Computed values

HSE06-D3//r2SCAN+rVV10 run on atomic H adsorbed on amorphous SiO2 with 4.1 Si-CH3 per nm², coverage 0.69 per nm² (remark: not checked against measurements; one small patch, and a learned potential made the glass; at best metastable, as a reacted form is lower in r2SCAN+rVV10) finished: energy of adsorption, negative when adsorption is favorable = -0.03 eV, E(adsorbate/surface) − E(surface) − ½E(H₂) = 2.23 eV
ωB97M-V//r2SCAN+rVV10 run on MeSH adsorbed on bare α-Al2O3(0001), coverage 0.73 per nm², intact (remark: not checked against measurements) finished: energy of adsorption, negative when adsorption is favorable = -1.28 eV
rev-vdW-DF2//r2SCAN+rVV10 run on GaMe3 adsorbed on Si(100)-(2×1), with one H on each dimer atom, coverage 0.85 per nm², intact (remark: not checked against measurements; at best metastable, as a reacted form is lower in r2SCAN+rVV10) finished: energy of adsorption, negative when adsorption is favorable = -0.43 eV
ωB97M-V//r2SCAN+rVV10 run on CO on the monoclinic HfO₂(-111) facet, hydroxylated with 2.3 terminal and 2.3 bridging OH per nm² and carrying 2.3 H₂O per nm², coverage 0.76 per nm², intact (remark: not checked against measurements) finished: energy of adsorption, negative when adsorption is favorable = -0.42 eV
r2SCAN+rVV10//rev-vdW-DF2 run on chd adsorbed on Ru(0001) precovered with 2.9 tmm per nm², 1.02 nm² cell, chd: 1,3-cyclohexadiene, tmm: trimethylenemethane (remark: the same calculation in rev-vdW-DF2 missed its lab check on clean surfaces) finished: Ead (negative = bound) = -0.46 eV